First-principles data

When the recoil ejection of HfBr from the surface of initially bare amorphous HfO2, then modified (O replaced by 2 Br: 2.5 per nm²) (kick along the outward normal to the group HfBr as a whole with ligands that it shared with its neighbours, which has 3 Hf-O, 3 Hf-Br and 1 Br-Hf bonds to the surface and whose Hf lies 1.62 Å below the highest atom, 1.19 nm² cell at 0 K, one trajectory after a recoil of 20.29 eV, the departing fragment being the kicked atoms with any ligands that hung on them, less any that have broken away) is calculated with r²SCAN molecular dynamics (remark: a learned potential made the glass), the height gained by the departing fragment at t = 132.77 fs is 3.53 Å, the height gained by the departing fragment at t = 168.73 fs is 4.03 Å, the height gained by the departing fragment at t = 207.73 fs is 4.52 Å and the height gained by the departing fragment at t = 249.72 fs is 5.00 Å. When the recoil ejection of WO from the surface of pristine W(110) after an uptake of 3.5 O atoms nm⁻² (outward-normal kick to the whole WO group incl. shared ligands, 10 W-W and 2 O-W bonds to the surface, W 1.15 Å below the highest atom, 0.85 nm² cell, 0 K, single trajectory at 11.77 eV recoil, departing fragment = kicked atoms plus ligands still attached, minus any that broke away) is calculated with r²SCAN molecular dynamics, the height gained by the departing fragment at t = 16.03 fs is 0.53 Å, the height gained by the departing fragment at t = 33.18 fs is 1.03 Å, the height gained by the departing fragment at t = 54.18 fs is 1.56 Å, the height gained by the departing fragment at t = 78.18 fs is 2.04 Å, the height gained by the departing fragment at t = 105.16 fs is 2.53 Å and the height gained by the departing fragment at t = 141.16 fs is 3.02 Å. We ran r²SCAN molecular dynamics on the recoil ejection of MoN from the surface of pristine Mo(110) after an uptake of 7.2 N atoms nm⁻² (outward normal recoil on the MoN moiety as a whole, bridging ligands shared with neighbours included, surface coordination 10 Mo-Mo/1 Mo-N/2 N-Mo, Mo 1.01 Å down from the highest atom, 0.84 nm² surface cell, 0 K, 16.71 eV, one trajectory, ejecta defined as the kicked atoms with ligands still bound, less any that have separated) and found that its height gained by the departing fragment at t = 92.17 fs is 3.55 Å, its height gained by the departing fragment at t = 111.72 fs is 4.06 Å, its height gained by the departing fragment at t = 132.5 fs is 4.53 Å and its height gained by the departing fragment at t = 151.83 fs is 5.00 Å. We ran r²SCAN molecular dynamics on the recoil ejection of ZnF from the surface of bare wurtzite ZnO(10-10) after O → 2 F substitution at 4.5 nm⁻² (one trajectory at a recoil energy of 7.219 eV, collective outward-normal kick to ZnF including bridging ligands, 1 Zn-O, 4 Zn-F and 1 F-Zn surface bonds, Zn 0.88 Å below the highest atom, 1.34 nm² cell, 0 K, departing species defined as the kicked atoms and any ligands hanging on them, excluding any that split off) (remark: may be off, as the trajectory didn't conserve energy well) and found that its height gained by the departing fragment at t = 14.16 fs is 0.56 Å, its height gained by the departing fragment at t = 27.95 fs is 1.07 Å, its height gained by the departing fragment at t = 42.36 fs is 1.56 Å, its height gained by the departing fragment at t = 58.47 fs is 2.04 Å, its height gained by the departing fragment at t = 79.42 fs is 2.56 Å and its height gained by the departing fragment at t = 100.42 fs is 3.01 Å. We ran r²SCAN molecular dynamics on the recoil ejection of Zn from the surface of amorphous InGaZnO4 bearing OH, in a rearranged configuration (kick along the outward normal to the Zn atom, which has 4 Zn-O bonds to the surface and lies 1.66 Å below the highest atom, 1.16 nm² cell at 0 K, one trajectory after a recoil of 14.99 eV, the departing fragment being the kicked atoms with any ligands that hung on them, less any that have broken away) (remark: a learned potential made the glass) and found that its height gained by the departing fragment at t = 8.13 fs is 0.54 Å, its height gained by the departing fragment at t = 16.71 fs is 1.07 Å, its height gained by the departing fragment at t = 24.19 fs is 1.51 Å, its height gained by the departing fragment at t = 33.19 fs is 2.00 Å, its height gained by the departing fragment at t = 43.69 fs is 2.51 Å and its height gained by the departing fragment at t = 55.69 fs is 3.01 Å. We ran r²SCAN molecular dynamics on the recoil ejection of SiF2 from the surface of α-quartz SiO2(0001) with 9.7 F per nm² (17.83 eV kick of the SiF2 group as a whole away from the surface along its normal, attached through 2 Si-O bonds, Si 1.29 Å below the topmost atom, 1.44 nm² cell at 0 K, one trajectory, fragment = kicked atoms with any co-departing ligands, minus dropped ones) (remark: may be off, as the trajectory didn't conserve energy well) and found that its height gained by the departing fragment at t = 7.5 fs is 0.53 Å, its height gained by the departing fragment at t = 16.46 fs is 1.07 Å, its height gained by the departing fragment at t = 26.15 fs is 1.53 Å, its height gained by the departing fragment at t = 42.21 fs is 2.03 Å, its height gained by the departing fragment at t = 79.44 fs is 2.52 Å and its height gained by the departing fragment at t = 157.06 fs is 3.01 Å. When the recoil ejection of AlBr2 from the surface of initially bare Al(111), then modified (added Br: 10.9 per nm²) (kick along the outward normal to the group AlBr2 as a whole, which has 2 Al-Br bonds to the surface and whose Al lies 2.06 Å below the highest atom, 0.83 nm² cell at 0 K, one trajectory after a recoil of 1.834 eV, the departing fragment being the kicked atoms with any ligands that hung on them, less any that have broken away) is calculated with r²SCAN molecular dynamics (remark: may be off, as the trajectory didn't conserve energy well), the height gained by the departing fragment at t = 1441.51 fs is 3.51 Å and the height gained by the departing fragment at t = 1558.38 fs is 4.01 Å. When the recoil ejection of SiF2 from the surface of reconstructed amorphous Si3N4 with NH2 and NH, plus 6.9 HF per nm² (14.59 eV kick of the SiF2 group as a whole away from the surface along its normal, attached through 2 Si-N bonds, Si 3.41 Å below the topmost atom, 1.16 nm² cell at 0 K, one trajectory, fragment = kicked atoms with any co-departing ligands, minus dropped ones) is calculated with r²SCAN molecular dynamics (remark: a learned potential made the glass), the height gained by the departing fragment at t = 8.26 fs is 0.52 Å, the height gained by the departing fragment at t = 17.06 fs is 1.00 Å, the height gained by the departing fragment at t = 29.06 fs is 1.52 Å, the height gained by the departing fragment at t = 47.06 fs is 2.03 Å, the height gained by the departing fragment at t = 79.44 fs is 2.51 Å and the height gained by the departing fragment at t = 120.56 fs is 3.01 Å.